Calculated properties

[AM05] La₃V₂N₆ in I4/mmm, No. 139: electronic DOS in a window of about ±0.4 eV centered on the Fermi energy = 0.237 states/eV per atom
[PBEsol] Y₁₀CdAg in Cmmm, No. 65: electronic DOS in a window of about ±0.4 eV centered on the Fermi energy = 1.405 states/eV per atom, energy relative to the I4/mmm ordering = -0.772 meV/atom